DFT results

| crystal | case | theory | remark | lattice thermal conductivity at 300 K with defect scattering from force-constant changes only [W/(m K)] |
|---|---|---|---|---|
| beta-carborundum | Nb replacing Si, q = +1, n_def = 1 × 10²⁰ cm⁻³, no scattering by free carriers | PBEsol (partly with r2SCAN force constants) + T-matrix and Boltzmann transport | the same calculation in r2SCAN missed its lab check on dopants that give free carriers; the defect's scattering is probably a little low; may not be converged in the phonon mesh; from a small supercell, whose images affect the defect strongly | 290 |